DFT results

Q: What does PBEsol on r²SCAN geometries give for Y replacing Al (Y$_{Al}$) in cubic ruthenium monoaluminide (RuAl) (Pm$\bar{3}$m) (remark: not checked against measurements)?
A: The heat of solution of yttrium (references: bulk Y and bulk Al) is 1.83 eV.

Q: What does DFT (r2SCAN) give for interstitial S in WN (Pm-3m) (most stable site, S takes a site of N and pushes that atom out, S next to 4 W and 8 N, host N displaced off the lattice sites, S taken from H2S with release of H2) (remark: not checked against measurements; the lowest interstitial has a host atom off its site, which may take a high barrier to reach; in the undisturbed crystal it would dissolve less, bind to vacancies more strongly and perhaps move faster)?
A: The solution energy without ZPE correction is 3.02 eV and the zero-point-corrected energy of solution ΔE$_{sol}$ is 2.96 eV.

Task: estimate the DD-PBE0 on r²SCAN geometries result for an Ir atom added to borophosphosilicate glass (3 B : 2 P : 14 Si) (q = +1, midgap Fermi level, mean over the most stable site in each supercell) (remark: not checked against measurements; the glass is a bond-switching model).
Answer: incorporation energy relative to an isolated Ir atom -2.19 eV

Task: estimate the r²SCAN+rVV10 on r²SCAN geometries result for an extra In atom in amorphous TiO2 (charge +3, Fermi level at mid-gap, mean over cells' lowest sites) (remark: not checked against measurements; a learned potential made the glass).
Answer: solution energy referenced to bulk In -3.47 eV and incorporation energy relative to an isolated In atom -6.12 eV

Task: estimate the optB86b-vdW on r²SCAN geometries result for La replacing Os (La$_{Os}$) in cubic AlOs (Pm$\bar{3}$m) (chemical potentials bounded by the elemental phases or spontaneous vacancy formation, competing compounds not considered) (remark: not checked against measurements).
Answer: heat of solution of bulk lanthanum at the Os-rich limit 2.75 eV and heat of solution of bulk lanthanum at the Al-rich limit 2.02 eV

Q: What does PBEsol on r²SCAN geometries give for Au at an interstitial site (Au$_{i}$) in hexagonal zirconium boride (ZrB$_{2}$) (P6/mmm) (remark: not checked against measurements; may not be converged with the cell's size; it pushes an atom of B off its site)?
A: The solution energy of Au relative to bulk Au is 8.96 eV.

Task: estimate the r²SCAN+rVV10 on rescaled r²SCAN geometries result for interstitial Br in IrSi (Pnma) (most stable site, Br taken from Br2 gas) (remark: not checked against measurements; the lowest interstitial has a host atom off its site, which may take a high barrier to reach; the small cell strains the interstitial, raising its energy).
Answer: solution energy without ZPE correction 5.73 eV and dissolution energy with r2SCAN zero-point correction 5.75 eV

Task: estimate the r²SCAN+rVV10 on rescaled r²SCAN geometries result for one Cl atom captured by the Nb monovacancy in tetragonal niobium trialuminide (NbAl$_{3}$) (I4/mmm) (Cl neighboring 8 Al, incl. Nb vacancy formation, μ_Cl from HCl with H$_{2}$ as product, μ_Nb from pure Nb) (remark: not checked against measurements).
Answer: solution energy without ZPE correction 4.06 eV and dissolution energy with r2SCAN zero-point correction 4.05 eV

Q: What does PBEsol on r²SCAN geometries give for Co replacing Hf (Co$_{Hf}$) in cubic hafnium(IV) carbide (HfC) (Fm$\bar{3}$m) (remark: not checked against measurements)?
A: The heat of solution of cobalt (references: bulk Co and bulk Hf) is 5.56 eV.

Task: estimate the DD-PBE0 on r²SCAN geometries result for niobium interstitial in hydrogenated SiCN glass, 39 at.% hydrogen (q = 0, average of the lowest-energy sites of the cells) (remark: not checked against measurements; the glass is a bond-switching model).
Answer: incorporation energy relative to an isolated Nb atom -4.00 eV

Task: estimate the optB86b-vdW on r²SCAN geometries result for Ca replacing Ni (Ca$_{Ni}$) in cubic nickel disilicide (NiSi$_{2}$) (Fm$\bar{3}$m) (chemical potentials bounded by the elemental phases or spontaneous vacancy formation, competing compounds not considered) (remark: not checked against measurements).
Answer: heat of solution of bulk calcium at the Ni-rich limit 5.02 eV and heat of solution of bulk calcium at the Si-rich limit 4.03 eV

Q: What does RPBE on r²SCAN geometries give for Be replacing Si (Be$_{Si}$) in orthorhombic titanium disilicide (TiSi$_{2}$) (Fddd) (chemical potentials bounded by the elemental phases or spontaneous vacancy formation, competing compounds not considered) (remark: not checked against measurements)?
A: The heat of solution of bulk beryllium at the Ti-rich limit is 0.25 eV and the heat of solution of bulk beryllium at the Si-rich limit is 1.03 eV.

Q: What does PBEsol on r²SCAN geometries give for Mn substituting for C in Mo₂C (Pbcn, #60) (remark: not checked against measurements)?
A: The solution energy of Mn relative to bulk Mn and diamond is 4.45 eV.

Q: What does rev-vdW-DF2 on r²SCAN+rVV10 geometries give for one Kr atom in vitreous Ga$_{2}$O$_{3}$ (at the minimum-energy site of one simulation cell, centre 2.38 Å from the closest atom of the guest-free glass, closest contact Kr···O = 2.68 Å) (remark: not checked against measurements; a learned potential made the glass)?
A: The incorporation energy relative to the isolated gas species (negative if bound) is 1.41 eV.

Q: What does DD-PBE0 on r²SCAN geometries give for molybdenum interstitial in amorphous Na$_{2}$Si$_{2}$O$_{5}$ (q = +2, midgap Fermi level, mean over the most stable site in each supercell) (remark: not checked against measurements; a learned potential made the glass)?
A: The incorporation energy relative to an isolated Mo atom is -4.51 eV.

Task: estimate the optB86b-vdW on r²SCAN geometries result for In replacing N (In$_{N}$) in tetragonal dititanium nitride (Ti$_{2}$N) (P4$_{2}$/mnm) (chemical potentials bounded by the elemental phases or spontaneous vacancy formation, competing compounds not considered) (remark: not checked against measurements).
Answer: heat of solution of bulk indium at the Ti-rich limit 5.89 eV and heat of solution of bulk indium at the N-rich limit 10.24 eV

Q: What does PBEsol on rescaled r²SCAN geometries give for B at an interstitial site (B$_{i}$) in cubic AlMo$_{3}$ (Pm$\bar{3}$n) (ground-state configuration, B adjacent to 5 Mo and 2 Al, for B$_{2}$H$_{6}$ reacting to give dissolved B and free H$_{2}$) (remark: not checked against measurements)?
A: The solution energy without ZPE correction is 2.54 eV and the dissolution energy with r2SCAN zero-point correction is 2.22 eV.

Task: estimate the PBEsol on rescaled r²SCAN geometries result for one P atom captured by the Al monovacancy in hexagonal AlTi$_{2}$C (P6$_{3}$/mmc) (P with 6 Ti and 6 Al neighbors, including Al vacancy formation, chemical potentials from gaseous P2 for P and the pure element for Al) (remark: not checked against measurements).
Answer: solution energy without ZPE correction -2.05 eV and dissolution energy with r2SCAN zero-point correction -2.04 eV

Task: estimate the r²SCAN+rVV10 on rescaled r²SCAN geometries result for P at an interstitial site (P$_{i}$) in cubic titanium(IV) carbide (TiC) (Fm$\bar{3}$m) (lowest-energy site, kick-out configuration with P on the C site, P coordinated by 1 C and 6 Ti, host C displaced from lattice sites, P referenced to P2 gas) (remark: not checked against measurements; the lowest interstitial has a host atom off its site, which may take a high barrier to reach; in the undisturbed crystal it would dissolve less, bind to vacancies more strongly and perhaps move faster).
Answer: solution energy without ZPE correction 3.12 eV and dissolution energy with r2SCAN zero-point correction 3.18 eV

Task: estimate the DFT (r2SCAN) result for Ga on N's site in ZrN (Fm-3m) (rich limits set by the pure elements or spontaneous vacancies, ignoring other compounds) (remark: not checked against measurements).
Answer: heat of solution of bulk gallium at the Zr-rich limit 3.09 eV and heat of solution of bulk gallium at the N-rich limit 5.31 eV

Q: What does optB86b-vdW on r²SCAN geometries give for K on W's site in WSi2 (I4/mmm) (rich limits set by the pure elements or spontaneous vacancies, ignoring other compounds) (remark: not checked against measurements; may not be converged with the cell's size)?
A: The heat of solution of bulk potassium at the W-rich limit is 7.31 eV and the heat of solution of bulk potassium at the Si-rich limit is 6.39 eV.

Q: What does rev-vdW-DF2 on r²SCAN+rVV10 geometries give for one H2 molecule in vitreous Y$_{2}$Si$_{2}$O$_{7}$ (at the minimum-energy site of one simulation cell, centre 2.44 Å from the closest atom of the guest-free glass, closest contact H···O = 2.24 Å) (remark: not checked against measurements; a learned potential made the glass)?
A: The incorporation energy relative to the isolated gas species (negative if bound) is -0.07 eV.

Task: estimate the optB86b-vdW on r²SCAN geometries result for Nb on Si's site in Ni2Si (Pnma) (remark: not checked against measurements).
Answer: heat of solution of niobium (references: bulk Nb and bulk Si) 1.75 eV

Task: estimate the DFT (r2SCAN) result for Bi replacing Si (Bi$_{Si}$) in orthorhombic zirconium disilicide (ZrSi$_{2}$) (Cmcm) (most favorable crystallographically distinct site, rich conditions limited only by the pure elements or spontaneous vacancies, no other intermetallics or compounds included) (remark: not checked against measurements).
Answer: heat of solution of bulk bismuth at the Zr-rich limit 1.05 eV and heat of solution of bulk bismuth at the Si-rich limit 1.84 eV

Task: estimate the optB86b-vdW on r²SCAN geometries result for vanadium replacing Co in cubic cobalt disilicide (CoSi$_{2}$) (Fm$\bar{3}$m) (remark: not checked against measurements).
Answer: heat of solution of vanadium (references: bulk V and bulk Co) 2.28 eV

Q: What does RPBE on r²SCAN geometries give for Ti on Si's site in RuSi (Pm-3m) (rich limits set by the pure elements or spontaneous vacancies, ignoring other compounds) (remark: not checked against measurements)?
A: The heat of solution of bulk titanium at the Ru-rich limit is -1.22 eV and the heat of solution of bulk titanium at the Si-rich limit is -0.74 eV.

Q: What does HSE06 on r²SCAN geometries give for an extra Ni atom in amorphous SiO2 of low density (charge +2, Fermi level at mid-gap, mean over cells' lowest sites) (remark: not checked against measurements; the glass is a bond-switching model)?
A: The incorporation energy relative to an isolated Ni atom is -0.36 eV.

Q: What does PBE0-D3(BJ) on r²SCAN+rVV10 geometries give for one He atom in vitreous Sc$_{2}$O$_{3}$ (at the minimum-energy site of one simulation cell, centre 2.06 Å from the closest atom of the guest-free glass, closest contact He···Sc = 2.29 Å) (remark: not checked against measurements; a learned potential made the glass)?
A: The incorporation energy relative to the isolated gas species (negative if bound) is 0.48 eV.

Task: estimate the r²SCAN+rVV10 on r²SCAN geometries result for cobalt interstitial in amorphous HfAl$_{2}$O$_{5}$ (q = 0, average of the lowest-energy sites of the cells) (remark: not checked against measurements; a learned potential made the glass; the glass settled further in some cells).
Answer: solution energy referenced to bulk Co 2.22 eV and incorporation energy relative to an isolated Co atom -2.67 eV

Task: estimate the DD-PBE0 on r²SCAN geometries result for an extra Fe atom in organosilicate glass (SiCOH) with one methyl group to each Si (q = +1, midgap Fermi level, mean over the most stable site in each supercell) (remark: not checked against measurements; the glass is a bond-switching model).
Answer: incorporation energy relative to an isolated Fe atom -1.02 eV

Q: What does PBEsol on r²SCAN geometries give for Zr replacing Ir (Zr$_{Ir}$) in cubic AlIr (Pm$\bar{3}$m) (remark: not checked against measurements; a structure wasn't relaxed in its final electronic state; may not be converged with the cell's size)?
A: The heat of solution of zirconium (references: bulk Zr and bulk Ir) is 2.64 eV.

Q: What does PBEsol on r²SCAN geometries give for Bi replacing N (Bi$_{N}$) in hexagonal niobium(III) nitride (NbN) (P$\bar{6}$m2) (remark: not checked against measurements)?
A: The heat of solution of bismuth (references: bulk Bi, N$_{2}$) is 12.52 eV.